Simulation summary

Mg7NiTa16O48 (Fmmm) | HSE (remark: the magnetic order is undecided) | largest atomic moment 1.73 μB | magnetisation 0.03 T
Zr3InC (Cmcm) | r²SCAN | density 6.94 g/cm³ | energy above competing phases -11 meV/atom | cohesive energy 6.10 eV/atom | states at Fermi level 0.61 per eV per atom
NaTlBi(101) surface (Pnma) | RPBE (remark: relaxed again to a volume 9% larger than its try's) | adsorption energy of H by RPBE 0.35 eV
Si(CN2)2 (Pn-3m) | r2SCAN+rVV10 | density 1.23 g/cm³ | energy above competing phases 259 meV/atom | cohesive energy 5.84 eV/atom
NiCN2 (R-3m) | r2SCAN+rVV10 | bulk modulus 140 GPa
CuS2(010) surface (Pnnm) | r²SCAN (remark: on (010), next to S) | barrier to splitting adsorbed H2O in r2SCAN 2.26 eV | barrier to splitting gaseous H2O in r2SCAN 1.90 eV | energy of H2O's fragments side by side in r2SCAN 1.38 eV | transition-state energy for splitting H2O in r2SCAN 1.897 eV
Pr2Ir3Al(10-11) surface (R-3m) | r²SCAN | work function 3.0 eV
TiW23Rh48 (Pm) | r²SCAN | density 14.89 g/cm³ | energy above competing phases 3 meV/atom | cohesive energy 6.52 eV/atom | states at Fermi level 0.39 per eV per atom
delta-HfN(100) surface | RPA, on RPBE's structures | adsorption energy of CO in the RPA -0.79 eV
Na3CuO2 (P42/mnm), start: r²SCAN | GW (G0W0@r2SCAN) | computed band gap 3.4 eV
V2MoRu (Fm-3m) | r2SCAN+rVV10 | formation energy -0.3 eV/atom
CaCo3(P2O7)2 (P21/c) | r2SCAN+U | density 3.78 g/cm³ | energy above competing phases -1 meV/atom
SrHfP2(10-14) surface (R-3m) | r²SCAN | surface energy 0.6 J/m2
Ag4Ga (I4/m) | r2SCAN+rVV10 | magnetic moment 0.0 μB/atom
CaSc2S4 (Pnma) | r2SCAN+rVV10, with faces that a learned potential relaxed and DFT didn't | formation energy of a 5 nm particle, from slabs that a learned potential relaxed and DFT didn't -2.155 eV per atom
Fe4CoGa2(0001) surface (R-3m) | r²SCAN (remark: on (0001), nearest to Co) | barrier to splitting adsorbed NH3 in r2SCAN 1.42 eV | barrier to splitting gaseous NH3 in r2SCAN 0.51 eV | energy of NH3's fragments side by side in r2SCAN -0.07 eV | transition-state energy for splitting NH3 in r2SCAN 0.515 eV
Ti5Si4 (P41212) | GGA-PBEsol | volume 15 Å³/atom
Ti3ZnO (Cmcm), (131) surface | r²SCAN | surface energy 2.0 J/m2
MgTiRh (P4/nmm), neutral Rh vacancy | r²SCAN | change of the net moment by a vacancy 0.00 μB
KMg4(PO4)3 (Pnnm) | r²SCAN | magnetic moment 0.0 μB/atom
NbGe (P213), F_i | r²SCAN | binding energy of one added F atom 1.72 eV | volume that one added F atom takes up 10.5 Å³ | change of the cell's net moment with one F atom added 0.00 μB
Hf3Ta3N (Fd-3m) | r²SCAN | formation energy -0.5 eV/atom
Sr2PtAl (R3m) | optB86b-vdW | density 5.01 g/cm³ | energy above competing phases 35 meV/atom | states at Fermi level 0.88 per eV per atom
TaV3C2 (Imma), (101) surface | r2SCAN+rVV10 | surface energy 3.2 J/m2